Computed values

1. CaF2 [Fm-3m], interstitial As: r2SCAN meta-GGA (remark: this charge state isn't settled) distance from the As atom to its nearest neighbour, F (charge +4) 1.82 Å, distance from the As atom to its nearest neighbour, F (charge +3) 1.89 Å, distance from the As atom to its nearest neighbour, F (charge +2) 2.00 Å, distance from the As atom to its nearest neighbour, F (charge +1) 2.06 Å, distance from the As atom to its nearest neighbour, F (charge 0) 2.05 Å, distance from the As atom to its nearest neighbour, F (charge -1) 2.11 Å
2. RuAl [Pm-3m], interstitial C, under 1 bar each of CH4 and H2, if no compound forms: RPBE on rescaled r2SCAN geometries (remark: not checked against measurements) log10 of the solubility in C atoms per host atom (100 °C) -25.1, log10 of the solubility in C atoms per host atom (400 °C) -11.6, log10 of the solubility in C atoms per host atom (800 °C) -5.1
3. bare amorphous InGaZnO4, N atom (bonded to 2 C and Si, and to In of the surface) of intact adsorbed SiH3(NiPr2), coverage 0.86 per nm²: PBEsol ΔSCF on r2SCAN+rVV10 geometries (remark: its lab check passed, but had no case like this; one small patch, and a learned potential made the glass; partly dissociated, with a bond stretched by over 18%; at best metastable, as a reacted form is lower; a bond of the surface opens) core-level N 1s binding energy (from the vacuum level of the adsorbate-free surface, calibrated to one measured line) 404.74 eV
4. breakdown of CCCC already adsorbed on iridium (211) into CCC* and adsorbed C: r2SCAN+rVV10//rev-vdW-DF2 (remark: the same calculation in rev-vdW-DF2 missed its lab check) activation barrier from the adsorbed reactant 1.23 eV
5. EtCp adsorbed on Ni(111): RPBE//rev-vdW-DF2 (remark: the same calculation in rev-vdW-DF2 missed its lab check) formation energy (against CH4(g) and H2(g)) 7.75 eV
6. atomic iodine adsorbed on Al-terminated Al3Ta(110): rev-vdW-DF2 shortest bond from adsorbate I to surface Al 2.81 Å
7. bulk InP (F-43m) in which 3.12% of the phosphorus sites are occupied by germanium (impurity density 6.1×10²⁰ cm⁻³), neutral dopant superlattice, r2SCAN+rVV10 cell parameters of the undoped host: r2SCAN meta-GGA (remark: the same calculation in HSE06 missed its lab check) change from spin-orbit coupling in the optical effective mass (undoped host with as many holes in rigid bands) 7 %
8. 4H-SiC [P63mc], Mn on Si's site, 4H polytype, charge -2, spin 5/2, on the hexagonal site of Si, about C3v symmetry, nucleus: Mn with 4 C at 2.06 to 2.07 Å, part of the defect and with the most spin: DD-PBE0 on HSE06 geometries (remark: not checked against measurements) quadrupole coupling eQVzz/h of ⁵⁵Mn 2.88 MHz